Simulation summary

activated complex in the gas-phase reaction between MoF₆ and Si(CH₃)(OSiH₃)₃ yielding Mo(CH₃)F₅ and SiF(OSiH₃)₃, singlet path; second reactant: a molecular model of a methyl; surface modeled: a low-k organosilicate by ωB97X-D3(BJ) => Si-F distance (forming bond) 2.00 Å, MBO of the forming Si–F bond 0.36